Simulation summary

formula  case  method  remark  min. lattice const. [Å]  second-largest lattice parameter [Å]  largest lattice constant [Å]  Vf.u. [Å³]  maximum displacement from an ideal lattice site [Å]
anatase TiO2 with 6 Zr for Ti in 8 formula units  one quasi-random cell, stress-free, space group P-1  r²SCAN+rVV10  not checked against measurements  3.942  3.945  10.425  40.53  0.21
wurtzite MgO with 8 Be for Mg in 16 formula units  stress-free P1 structure, one SQS configuration  r²SCAN+rVV10  not checked against measurements; the wurtzite cell's phonons weren't tested  3.065  3.087  4.581  18.35  0.60
Te-doped anatase TiO2 (4 Te replacing Ti per 8 f.u.)  stress-free P1 structure, one SQS configuration  r²SCAN+rVV10  not checked against measurements; the anatase cell is partly reconstructed; functionals give different forms of the anatase cell  3.632  3.938  11.572  40.89  1.63
α-PbO2-structured TiO2 with 3 Zr replacing Ti for every 8 formula units  stress-free P1 structure, one SQS configuration  r²SCAN+rVV10  not checked against measurements; the α-PbO2-type cell's phonons weren't tested  4.752  4.977  5.579  32.98  0.21
α-PbO2-phase TiO2 with 1 Ca on the Ti sublattice and 2 F on the O sublattice per 8-f.u. supercell  most stable of the configurations tested, unstressed, P1 space group  r²SCAN+rVV10  not checked against measurements; the α-PbO2-type cell's phonons weren't tested  4.648  4.975  5.591  32.32  0.34
Sc-doped α-PbO2-type TiO2 (2 Sc_Ti + 1 V_O per 8 f.u.)  most stable of the configurations tested, unstressed, P1 space group  r²SCAN+rVV10  not checked against measurements; the α-PbO2-type cell is partly reconstructed; the α-PbO2-type cell's phonons weren't tested  4.914  4.950  5.147  30.84  1.10
anatase TiO2 co-doped with 1 Mg and 2 Ta on Ti sites per 8 formula units  lowest in energy of the arrangements tried, relaxed to σij = 0, Cm space group  r²SCAN+rVV10  not checked against measurements  3.807  3.813  9.724  35.29  0.15
anatase TiO2 co-doped with 4 In and 4 Ta on Ti sites per 8 formula units  lowest-energy configuration found, relaxed to zero stress, space group P2/c  r²SCAN+rVV10  not checked against measurements  3.959  3.959  10.507  41.16  0.14
LaLuO3 in the ilmenite (FeTiO3-type) structure  fully optimized at 0 GPa, R-3 space group  r²SCAN+rVV10  not checked against measurements; the ilmenite-type cell's phonons weren't tested  5.849  5.849  15.344  75.76  0.12
anatase cell of 16 TiO2 units with 2 of its O sites occupied by N and 1 left vacant  most stable of the arrangements considered, mechanically free, symmetry Pm  r²SCAN+rVV10  not checked against measurements  3.755  3.790  9.690  34.47  1.80
α-PbO2-type TiO2 with 1 Sc and 1 P both substituting for Ti per 8 formula units  most stable of the configurations tested, unstressed, P1 space group  r²SCAN+rVV10  not checked against measurements; the α-PbO2-type cell is partly reconstructed; the α-PbO2-type cell's phonons weren't tested  4.590  4.801  5.570  30.68  0.58
Zr-doped anatase TiO2 (1 Zr replacing Ti per 8 f.u.)  fully optimized at 0 GPa, P-42m space group  r²SCAN+rVV10  not checked against measurements  3.801  3.801  9.701  35.04  0.12
α-PbO2-type TiO2 with 1 Ga and 1 Sb both substituting for Ti per 8 formula units  most stable of the configurations tested, unstressed, C2 space group  r²SCAN+rVV10  not checked against measurements; the α-PbO2-type cell's phonons weren't tested  4.538  4.917  5.517  30.78  0.08
α-PbO2-phase TiO2 with 2 Ta on the Ti sublattice and 2 N on the O sublattice per 8-f.u. supercell  lowest-energy configuration found, relaxed to zero stress, space group P-1  r²SCAN+rVV10  not checked against measurements; the α-PbO2-type cell's phonons weren't tested  4.591  4.950  5.553  31.55  0.09
brookite TiO2 with 1 Sn for Ti in 16 formula units  stress-free, space group P1  r²SCAN+rVV10  not checked against measurements; the brookite cell's phonons weren't tested  5.150  5.458  9.198  32.31  0.11
brookite TiO2 with 2 Ti replaced by Hf in a cell of 8 formula units  one quasi-random cell, stress-free, space group Pc  r²SCAN+rVV10  not checked against measurements; the brookite cell's phonons weren't tested  5.220  5.523  9.343  33.67  0.14